{"compound": "Ta3NbAs4", "space_group": "C2, #5", "method": "r²SCAN", "average distance between Nb and its 6 nearest neighbours [Å]": 2.621, "average distance between Ta and its 6 nearest neighbours [Å]": 2.620}
{"compound": "Zr4Nb3VW4", "space_group": "P2/m, #10", "method": "r²SCAN", "average distance between Nb and its 6 nearest neighbours [Å]": 2.735, "average distance between V and its 6 nearest neighbours [Å]": 2.681}
{"compound": "Cu4Ta3NbO12", "space_group": "C2, #5", "method": "HSE", "average distance between Nb and its 6 nearest neighbours [Å]": 2.003, "average distance between Ta and its 6 nearest neighbours [Å]": 2.001}
{"compound": "TaNb3AsP3", "space_group": "Cm", "method": "r²SCAN", "average distance between Nb and its 6 nearest neighbours [Å]": 2.564, "average distance between Ta and its 6 nearest neighbours [Å]": 2.556}